Calculated properties

amorphous InGaZnO4 of low density (5.53 g/cm³), In atom (bonded to 5 O and 1 H; to 6 O without the defect; 2.15 Å from the defect) at an O vacancy holding two H (charge 0; as two H on metals; the missing O was bonded to 2 In, 1 Ga and 1 Zn; nearest metals Ga at 1.7 Å, Zn at 2.1 Å, In at 2.5 Å, In at 2.8 Å and Ga at 2.9 Å) / HSE06 on r²SCAN geometries (remark: such values missed their lab check, which had only other elements; a learned potential made the glass) / quadrupole coupling C_Q of ¹¹⁵In: 152 MHz